DFT results

crystal & symmetry & functional & r2SCAN gap without the coupling [eV] \\
\hline
cubic LiYNiGe (lithium yttrium nickel germanide) & F-43m & r²SCAN & 0.70 \\
Cu2SO4 & Fddd & r²SCAN & 1.59 \\
PbMgIn2Br6 & R3 & r²SCAN & 3.10 \\
cubic perovskite MgAgF3 & - & r²SCAN & 2.70 \\
triclinic C17H15NO & P-1 & r²SCAN & 3.08 \\
Ba2AlTaO6 & Fm-3m & r²SCAN & 4.14 \\
monoclinic AlAsS3 & C2/m & r²SCAN & 1.43 \\
monoclinic KCuS2O8 & C2/m & r²SCAN & 0.69 \\
monoclinic C4H3KN2O4 & C2/c & r²SCAN & 3.23 \\
trigonal CsSrIrH6 (cesium strontium iridium hydride) & P312 & r²SCAN & 2.83 \\
K2CdGe2O6 & C2221 & r²SCAN & 3.13 \\
triclinic AuTlH2Cl8 & P-1 & r²SCAN & 1.87 \\